At the DFT-HSE06 level, Se on Ge's site in diamond-cubic Ge [Fd-3m] (charge +1, 1 unpaired electron) (remark: from a small supercell, whose images affect the defect strongly) shows a distance from Se to Ge (the 3 nearest Ge) of 2.60 Å, a stretching force constant between Se and Ge (the 3 nearest Ge) of 2.1 eV/Å², a distance from Se to Ge (the 4th nearest Ge) of 2.60 Å and a stretching force constant between Se and Ge (the 4th nearest Ge) of 3.0 eV/Å².